First-principles data

PET-OMat-S (machine-learned potential) gives a tetragonal NbAu2(001) slab in I4/mmm (d_slab = 12.1 Å) a surface energy of 0.95 J/m².

HSE06 gives orthorhombic Cu2GeS2Te in Imm2 a mean electron mass of 0.26 electron masses.

HSE06 predicts that neutral K on the Cs site (KCs) (site 3 of 3) in monoclinic Cs3KAg2Sb2 in Pm (supercell size: 32 atoms) has a mean outward shift of the defect site's first shell of neighbours of -0.054 Å and a largest shift of a host atom of 0.232 Å.

r²SCAN predicts that Cd2MgZnO4 in P1 has an energy of formation of -1.71 eV per atom.

rev-vdW-DF2 predicts that In2TeS in Cm has a shear modulus (Hill average) of 12.47 GPa, a Young's modulus (Hill average) of 31.98 GPa and a Poisson's ratio (Hill average) of 0.283.

MACE-MPA-0 (machine-learned potential) predicts that YSc2ZrSb2 in I4mm (remark: without LO-TO splitting) has a top optical phonon of 229 cm⁻¹.

r²SCAN predicts that a cubic Cs2TaBr6(110) slab in Fm-3m (d_slab = 11.3 Å) has a density of states within about 0.2 eV of the Fermi level of 1.295 states/eV per atom.

EAM (force field) predicts that rhombohedral CoCu2Al in R3m has a volume of 12.8 Å³ per atom.

PBEsol predicts that a neutral Al-on-As antisite (site 3 of 5) in Ga5Al2As5Sb2 in P1 (28-atom cell, from the pure elements) (remark: doubtful) has a defect formation energy of 2.64 eV.

HISS+SOC predicts that a tetragonal PdCu3(100) slab in I4/mmm (d_slab = 5.5 Å) (remark: doubtful: the k-mesh, or the interpolation on it, may be too coarse) has a work function of 4.33 eV.

LDA predicts that Si incorporated on the Ge sublattice (SiGe) (site 1 of 3) in orthorhombic La2Zn3AlGe4 in C222 (1-in-12 replacement) (remark: doubtful: it includes the strain energy of another functional's geometry) has a substitution energy of 0.19 eV.

SCAN+rVV10 gives a CrB-type vanadium monoboride(100) slab (d_slab = 6.0 Å) (remark: doubtful: it includes the strain energy of another functional's geometry) a surface energy of 4.85 J/m².

MACE-MPA-0+D3(BJ) (machine-learned potential) predicts that monoclinic bismuth orthoborate (BiBO3) in P2_1/c has an energy of formation of -2.09 eV per atom.

PBEsol predicts that S incorporated on the Sb sublattice (SSb) in tetragonal Ga4GeSb2Se in I-42m (1-in-10 replacement) (remark: doubtful) has a substitution energy of -0.73 eV.

HSE06 gives a neutral Cu-on-Ag antisite (next to 8 Ag and 4 In) in Ag4CuIn in Cm (36-atom cell, from the pure elements) (remark: doubtful: it includes the strain energy of another functional's geometry) a defect formation energy of 0.14 eV.

HSE06 gives a 2D form of NiCuS4 a density of states within about 0.4 eV of the Fermi level of 0.312 states/eV per atom.

r²SCAN predicts that a tetragonal LaTa2Fe3(101) slab in P4/mmm (d_slab = 11.6 Å) has a mean distance to the nearest neighbour of 2.540 Å, a distance between the film's outermost nuclei of 10.26 Å and a shortest distance between two atoms of 2.358 Å.

HSE06 gives La incorporated on the Y sublattice (LaY) (next to 3 Ca, 12 Mg and 1 Y) in trigonal CaMg8Y3 in P3m1 (1-in-9 replacement) a substitution energy of -0.15 eV.

HSE06 gives a neutral H interstitial defect (H(i)) in tetragonal barium aluminum niobate (Ba2AlNbO6) in P4/mmm (supercell size: 30 atoms) a calculated widest gap near the Fermi level of 2.200 eV and a calculated gap between filled and empty levels of 0.000 eV.

PBEsol predicts that Cu3AgZn2Zr2Se8 in C2 has an onset of strong absorption (10 per μm) of 1.736 eV, a reflectance at 589 nm of 42.21 %, a refractive index at 589 nm of 4.213, an extinction coefficient at 589 nm of 1.409, a refractive index at 193 nm of 1.899 and an extinction coefficient at 193 nm of 1.613.

BEEF-vdW gives Zn incorporated on the Ni sublattice (ZnNi) (next to 1 Cr and 11 Ni) in tetragonal CrNi8 in I4/mmm (1-in-24 replacement) (remark: doubtful: it includes the strain energy of another functional's geometry) a substitution energy of -0.34 eV.

r²SCAN predicts that P incorporated on the S sublattice (PS) (site 4 of 5) in monoclinic Cd4Hg3S5Se2 in Cm (1-in-15 replacement) has a calculated widest gap near the Fermi level of 0.275 eV and a calculated gap between filled and empty levels of 0.000 eV.

r²SCAN gives Ti incorporated on the vanadium sublattice (Ti(V)) (site 3 of 3) in trigonal HfV3In2C2 in P3m1 (1-in-12 replacement) a density of states within about 0.4 eV of the Fermi level of 0.586 states/eV per atom.

LDA gives Zn substituting for Sn in Ti4C2GeSn in P-6m2 (1 in 4) a density of states within about 0.4 eV of the Fermi level of 0.416 states/eV per atom.